DFT results

Crystal  Space group  System  Method  Remark  Result
bare (111)-oriented rhodium surface  -  ordered monolayer of the carboxylic acid C11H5F17O2 (R-COOH → RCOO* + ½ H2, R = 1H,1H,2H,2H-perfluorodecyl), 2.68 molecules per nm², 1 per cell  rev-vdW-DF2  this kind of calculation missed its lab check; such changes were mostly too negative  change in work function on coating -0.84 eV
reaction [Ce(H2PO4)(H2O)7]²⁺ + H2PO4⁻ ⇌ [Ce(H2PO4)2(H2O)6]⁺ + H2O in aqueous solution  -  ligand, in any protonation state: phosphate  r2SCAN-D4/SMD//B3LYP-D4 with 12 explicit outer waters  the same calculation in ωB97M-V/SMD missed its lab check; the method's mean absolute error on like measurements is 2.9 log units; Ce's f orbital was held fixed, which can move it by several kJ/mol  log10 of the binding constant at 25 °C 4.6
(110)-oriented Si slab terminated with one H per top atom and then given 2.4 F-for-H substitutions per nm²  -  recoil ejection of SiF from the surface, kick along the outward normal to the group SiF as a whole, which has 3 Si-Si bonds to the surface and whose Si lies 1.31 Å below the highest atom, 1.25 nm² cell at 0 K, one trajectory after a recoil of 10.07 eV  r2SCAN molecular dynamics  -  force pulling the SiF back (at 92.09 fs) 1.04 eV/Å; force pulling the SiF back (at 119.09 fs) 0.30 eV/Å
RuAl  Pm-3m  substitutional W on the Ru sublattice at an anti-phase boundary on (110), with a shift of 1/2[1-11], after sliding sideways from the ideal structure  r2SCAN  not checked against measurements; the reference site may not be converged  segregation energy (on the site nearest the fault plane, negative if bound) -0.257 eV
solid Nb(C5H15N2Si)2(NtBu)(NMe2) (C5H15N2Si has SMILES CN(C)[N-][Si](C)(C)C)  -  molecular crystal, space group P21/c, 4 formula units per primitive cell, hypothetical packing copied from the Ta analogue  rev-vdW-DF2  -  density 1.213 g/cm³; lattice constant along the unique axis 15.861 Å
amorphous indium zinc oxide with an atomic In:Zn ratio of 5:1  -  O atom (bonded to 3 In and 1 Zn at 2.12 to 2.35 Å), defect-free, quenched sample 3  r2SCAN  such values missed their lab check; a learned potential made the glass  quadrupole coupling C_Q of ¹⁷O 2.91 MHz; field-gradient asymmetry η 0.55
monoclinic HfO2(-111), OH-terminated with 2.3 terminal and 2.3 bridging groups per nm², where Br substitutes for OH at 3.1 per nm²  -  recoil ejection of Br from the surface, kick along the outward normal to the Br atom, which has 2 Br-Hf bonds to the surface and lies 0.29 Å below the highest atom, 1.31 nm² cell at 0 K, one trajectory after a recoil of 6.028 eV  r2SCAN molecular dynamics  -  force pulling the Br back (at 131.8 fs) 0.49 eV/Å
diamond-cubic Ge  Fd-3m  S on Ge's site next to S on Ge's site, at the measured lattice, charge +2, D3d symmetry, atom: the other of the defect's two S, with 3 Ge as neighbours  r2SCAN  -  on-site force constant (stiffest axis, with all other atoms held) 8.50 eV/Å²; on-site force constant (middle axis, with all other atoms held) 8.49 eV/Å²; on-site force constant (softest axis, with all other atoms held) 4.40 eV/Å²
Ir  Fm-3m  K_Ir  PBEsol on r2SCAN geometries  not checked against measurements  solution energy (against bulk K) 5.17 eV
NbSi2  P6_222  suspended 0.59 nm diameter [2-1-10]-oriented nanowire, 9 atoms per repeat, as Nb3Si6, 300 K, current along the wire  r2SCAN  not checked against measurements; partly reconstructed from the ideal cut; magnetic here, unlike the bulk, perhaps spuriously; functionals differ widely on its moments; another spin state competes  ballistic conductance 2.09 G₀; ballistic conductance per cross-sectional area 0.590 ×10¹⁵ S/m²; ratio to the bulk's ballistic conductance per area 1.65; ratio to the bulk's conductivity (at the same constant relaxation time) 1.82; share of the ballistic conductance in the majority spin channel 51 %
rhombohedral BaTiO3  -  Zr_Ba  DD-RSH-CAM  not converged with the cell's size  emission width at 300 K (hole capture at charge +1) 0.76 eV
HfSiO4  I4_1/amd  Fe_Hf, charge +1, spin 7/2, about C1 symmetry, nucleus: Si with 4 O at 1.60 to 1.66 Å, 3.32 Å from the atom with the most spin  DD-PBE0 on HSE06 geometries  -  net spin on the atom (in its Voronoi cell) -0.012 electrons